DFT results

With r2SCAN+rVV10, we obtain for Ta8InBi (I4mm) a net moment of 0.00 μB/atom.

Calculations on MgAl2S4 (R-3m) with rev-vdW-DF2 yield a net moment of 0.00 μB/atom.

Calculations on Zn₃BeSe₄ (P-43m, No. 215) with r2SCAN yield a net moment of 0.00 μB/atom.

With r2SCAN, we obtain for Zr₈Rh₄PdCu₃Sn₈ (P-4, No. 81) a net moment of 0.00 μB/atom.

Calculations on half-Heusler ScPtSb (F-43m, No. 216) with r2SCAN+rVV10 yield a net moment of 0.00 μB/atom.

With r2SCAN, we obtain for LiNb₆In₂B₃Bi₂ (P-3m1, No. 164) a net moment of 0.00 μB/atom.

Calculations on Sm₂BeGa₂O₇ (P-42₁m, No. 113) with r2SCAN (remark: 4f moments left out) yield a net moment of 0.00 μB/atom.

With r2SCAN, we obtain for Ba₃CaH₂S₃ (P4/mmm, No. 123) a net moment of 0.00 μB/atom.

With r2SCAN, we obtain for RbHfAsS (Pmmn, No. 59) a net moment of 0.00 μB/atom.

With r2SCAN, we obtain for Li₂TaAl (F-43m, No. 216) a net moment of 0.00 μB/atom.

Calculations on Sb6As8Te21 (P31c) with r2SCAN+rVV10 yield a net moment of 0.00 μB/atom.

With r2SCAN, we obtain for Os2Al2Si (P4/mmm) a net moment of 0.00 μB/atom.

Calculations on MnPtAl (P63/mmc) with r2SCAN yield a net moment of 1.34 μB/atom.

Calculations on CrIr₂ (Immm, No. 71) with r2SCAN yield a net moment of 0.00 μB/atom.

With HSE06, we obtain for NaBa3Cu2Se3F3 (Pmmn) a net moment of 0.00 μB/atom.

Calculations on Tl₂Mg₁₂Cd₄InAlSe₁₈ (P1, No. 1) with r2SCAN yield a net moment of 0.00 μB/atom.

Calculations on RbCu₉HgMnSb₄S₁₃ (C2, No. 5) with HSE06 (remark: the magnetic order is undecided) yield a net moment of 0.17 μB/atom.

With r2SCAN+rVV10, we obtain for ordered Mg₀.₈Zn₀.₂O (C2/c, No. 15) a net moment of 0.00 μB/atom.

With r2SCAN, we obtain for VSb2 (I4/mcm) a net moment of 0.00 μB/atom.

Calculations on In₃BO₆ (Pnma, No. 62) with HSE06 yield a net moment of 0.00 μB/atom.

Calculations on NaRhP₂O₇ (P2₁/c, No. 14) with r2SCAN+rVV10 yield a net moment of 0.00 μB/atom.

Calculations on CsTaAs₂ (C2/c, No. 15) with r2SCAN yield a net moment of 0.00 μB/atom.

Calculations on CsTa4Ni20Cu4Te4 (P4/mmm) with r2SCAN+rVV10 yield a net moment of 0.00 μB/atom.

Calculations on Nd₂Re₃B₆ (C2/c, No. 15) with r2SCAN (remark: 4f moments left out) yield a net moment of 0.00 μB/atom.

With r2SCAN, we obtain for AgPtO₃ (C2/m, No. 12) (remark: the magnetic order is undecided) a net moment of 0.00 μB/atom.

Calculations on V3Pd22In7 (Fmmm) with r2SCAN yield a net moment of 0.00 μB/atom.

With r2SCAN, we obtain for RbZn₂VMoO₈ (R3, No. 146) a net moment of 0.00 μB/atom.

With r2SCAN, we obtain for InNb₂O₅ (Pnma, No. 62) (remark: the magnetic order is undecided) a net moment of 0.07 μB/atom.

With r2SCAN+U, we obtain for franklinite (ZnFe₂O₄) a net moment of 0.00 μB/atom.

With r2SCAN+rVV10, we obtain for Zn₃BeS₄ (I-42m, No. 121) a net moment of 0.00 μB/atom.

With HSEsol, we obtain for spinel ZnGa₂O₄ a net moment of 0.00 μB/atom.

With r2SCAN, we obtain for Nd₂SmPa₃O₁₂ (P-3m1, No. 164) (remark: 4f moments left out) a net moment of 0.00 μB/atom.